According to r²SCAN with HSE06 band edges, Pt_i in HfZrO4 (P21) (alloy with ordered site occupancies) (remark: a lower state may be missing; such peaks were too low in GaN) has a PL band maximum ħω_max for radiative capture of a CBM electron in charge state +1 of 1.46 eV.